DFT results

formula; functional; remark; result
F_O in amorphous Ga-Zn oxide (Ga:Zn = 5:1); DFT (r2SCAN); "a learned potential made the glass; not checked against measurements"; std. dev. of the charge-state transition level ε(+1/-1) over sites 0.24 eV
hydrogen interstitial defect in a-In-Sn-O, In/Sn = 5/1; HISS; "a learned potential made the glass; not checked against measurements; some of its traps are shallow in r2SCAN, and may ionise in a larger cell"; "std. dev. of the charge-state transition level ε(+1/-1) over sites 0.31 eV; standard deviation among sites of the charge-state transition level (+1/-1), after any energetically downhill hop in either charge state 0.32 eV"
interstitial H in amorphous In-Ga-Mg oxide (In:Ga:Mg = 1:1:1); DFT (r2SCAN); "a learned potential made the glass; not checked against measurements; the RPA puts such levels lower in energy; some of its traps are shallow in r2SCAN, and may ionise in a larger cell"; "std. dev. of the charge-state transition level ε(+1/-1) over sites 0.21 eV; standard deviation among sites of the charge-state transition level (+1/-1), after any energetically downhill hop in either charge state 0.18 eV"
two H on one O site, (2H)_O, in amorphous InGaZnO4 with a low density of 4.75 g/cm³; DFT (r2SCAN); "a learned potential made the glass; not checked against measurements; the RPA puts such levels lower in energy"; "std. dev. of the charge-state transition level ε(+2/0) over sites 0.18 eV; standard deviation among sites of the charge-state transition level (+2/0), after any energetically downhill hop in either charge state 0.18 eV"
V_O in a-SnO2; HSE06 (relaxed in HSE06); "a learned potential made the glass; not checked against measurements; the RPA puts such levels lower in energy; some of its traps are shallow in r2SCAN, and may ionise in a larger cell; at some sites another trap is over 1 eV lower"; "std. dev. of the charge-state transition level ε(+2/0) over sites 0.60 eV; standard deviation among sites of the charge-state transition level (+2/0), after any energetically downhill hop in either charge state 0.53 eV; inter-site standard deviation of the ε(+2/0) transition level, same-site charge states 0.53 eV"
V_O filled by one H in amorphous In-Si-O, In:Si = 5:1; DD-PBE0; "a learned potential made the glass; not checked against measurements; some of its traps are shallow in r2SCAN, and may ionise in a larger cell; leaves out sites that trap nothing; at some sites another trap is over 1 eV lower"; "std. dev. of the charge-state transition level ε(+1/-1) over sites 0.34 eV; standard deviation among sites of the charge-state transition level (+1/-1), after any energetically downhill hop in either charge state 0.32 eV"
interstitial H in amorphous In-Ge oxide (In:Ge = 5:1); HISS; "a learned potential made the glass; not checked against measurements"; σ[ε(+1/-1)] over sites (q = -1: hydride only) 0.22 eV
F_O in amorphous In-Ga-Zn-O (In:Ga:Zn = 1:3:6); HSE06 (relaxed in HSE06); "a learned potential made the glass; not checked against measurements; some of its traps are shallow in r2SCAN, and may ionise in a larger cell"; std. dev. of the charge-state transition level ε(+1/-1) over sites 0.20 eV
vacant O site in amorphous Ga–Sn oxide (Ga:Sn = 1:1); DD-PBE0; "a learned potential made the glass; not checked against measurements; some of its traps are shallow in r2SCAN, and may ionise in a larger cell; at some sites another trap is over 1 eV lower"; "std. dev. of the charge-state transition level ε(+2/0) over sites 0.58 eV; standard deviation among sites of the charge-state transition level (+2/0), after any energetically downhill hop in either charge state 0.59 eV; inter-site standard deviation of the ε(+2/0) transition level, same-site charge states 0.48 eV"
an O vacancy in amorphous In-Nb oxide (In:Nb = 5:1); HISS; "a learned potential made the glass; not checked against measurements; single trapped electrons weren't searched, and may be lower in hybrids; some of its traps are shallow in r2SCAN, and may ionise in a larger cell; at some sites another trap is over 1 eV lower"; "std. dev. of the charge-state transition level ε(+2/0) over sites 0.51 eV; standard deviation among sites of the charge-state transition level (+2/0), after any energetically downhill hop in either charge state 0.58 eV"